formula & case & theory & remark & ¹¹⁵In NMR quadrupolar coupling parameter C_Q [MHz] & EFG asymmetry parameter η \\
\hline
amorphous InGaZnO4 & In atom (bonded to 6 O; 3.40 Å from the defect) at interstitial H (charge -1; as a hydroxyl; nearest metals Zn at 2.3 Å, Ga at 2.3 Å, In at 2.6 Å, Ga at 2.7 Å and Ga at 3.2 Å) & r²SCAN & such values missed their lab check, which had only other elements; a learned potential made the glass; it may ionize in a larger cell; metals trap two of the electrons, and in HSE06 such forms are almost never as stable as charge +1; includes a lasting rearrangement of the glass & 243 & 0.76 \\